Crystal; System; Functional; Remark; ICOHP before modification, averaged over the intact back bonds between Mg and lifted surface O bound to 1 added H [eV]; Average ICOHP of the intact O–Mg back bonds after modification for a lifted surface O atom bonded to 1 added H [eV]
initially clean MgO(100) with 2.8 adsorbed HF molecules per nm²; 1.41 nm² slab cell; r2SCAN+rVV10; "a rebuilt layer, which a real surface needn't reach; from a provisional projection"; -1.41; -1.71